DFT results

crystal  system  method  mixing energy relative to isostructural Sn2SSe and Pb2SSe sheets [meV per atom]
PbSnSSe  two-dimensional crystal  PET-OMat-S (machine-learned potential)  -1.663